a 6-atom Mn cluster on bare C54-TiSi2(001), lowest flat-lying form by r2SCAN+rVV10 (remark: the thin slab distorts; the surface is metastable, as it has a lower form) -> minimum Mn–Mn distance within the cluster 2.83 Å, shortest adsorbate–Si(surface) distance 2.42 Å, net Bader charge of the cluster 0.66 e, net spin magnetization of the cluster by Hirshfeld partitioning 24.2 μB, adhesion energy from a single-point free-cluster reference at the supported geometry (positive if bound) 13.05 eV
manganese cluster containing 3 atoms, supported on iridium(111), lowest flat-lying form by r2SCAN+rVV10 -> minimum Mn–Mn distance within the cluster 2.84 Å, shortest adsorbate–Ir(surface) distance 2.52 Å, net Bader charge of the cluster 1.94 e, net spin magnetization of the cluster by Hirshfeld partitioning 4.5 μB, adhesion energy from a single-point free-cluster reference at the supported geometry (positive if bound) 9.99 eV